Simulation summary

Ba1 Ir1 Mn1 O6 (Ima2) by r2SCAN+U → net magnetization 0.0 Bohr magnetons per atom
Fe7 Ga1 Pt2 (Cmmm) by r2SCAN → net magnetization 2.0 Bohr magnetons per atom
CsInS2 (I-4) by PBE → net magnetization 0.0 Bohr magnetons per atom
Cl1 Cu1 Te1 (P4_122) by r2SCAN+rVV10 → net magnetization 0.0 Bohr magnetons per atom